DFT results

- hexagonal GaHf2N (No. 194): DFT-r2SCAN magnetic moment per atom 0.0 μ_B/atom